First-principles data

a mean-field microkinetic model on r2SCAN+rVV10//rev-vdW-DF2 (worse than guessing on published processes) run on thermal ALD of MoSi2 on Si-terminated tetragonal MoSi2(112) from Mo(N(CH3)2)4, then Si3H8, doses: 10 Pa for 2 s then 100 Pa for 10 s, with 5 s purges (remark: this model missed its lab check; growth from the precursor alone may be false; the model has no sink for the precursor's carbon, so any that stays limits growth; saturation is unsure, as dense layers rebuild the surface; unlimited, CVD-like growth from an endless supply of gas, with solid Mo2C favoured) finished: net GPC (Mo, 400 °C) = 1200 atoms/nm², net GPC (Si, 400 °C) = 2300 atoms/nm²
a mean-field microkinetic model on rev-vdW-DF2 (worse than guessing on published processes) run on Mo(C₆H₆)₂/HCHO thermal ALD process for Mo on Mo(110), doses: 10 Pa for 2 s then 100 Pa for 10 s, with 5 s purges (remark: this model missed its lab check; the model has no sink for the precursor's carbon, so any that stays limits growth; saturation is unsure, as dense layers rebuild the surface; no growth of Mo, with solid C favoured; that may be false, as this functional puts deposition too far uphill) finished: net GPC (Mo, 100 °C) = 0.00 atoms/nm², net GPC (Mo, 200 °C) = 0.00 atoms/nm², net GPC (Mo, 300 °C) = 0.00 atoms/nm²
a mean-field microkinetic model on RPBE//rev-vdW-DF2 (worse than guessing on published processes) run on thermal ALD of Mo3Si on Si-terminated Mo3Si(110) from MoCl4, then SiCl4, then H2, doses: 10 Pa for 2 s then 100 Pa for 10 s then 100 Pa for 10 s, with 5 s purges (remark: this model missed its lab check; etching; that may be false, as this functional puts deposition too far uphill; etching may be this functional's error) finished: net GPC (Mo, 400 °C) = -1.8 atoms/nm², net GPC (Si, 400 °C) = -0.60 atoms/nm²